Compound & System & Method & Remark & ¹⁷O quadrupole coupling C_Q (eQV_zz/h) [MHz] \\
\hline
amorphous InGaZnO4 of low density (5.53 g/cm³) & O atom (bonded to 1 In, 2 Ga and 1 Zn at 1.90 to 2.17 Å) (the higher in coupling of 2 such), defect-free, quenched sample 5 & LAK on r²SCAN geometries & such values missed their lab check; a learned potential made the glass & 2.26 \\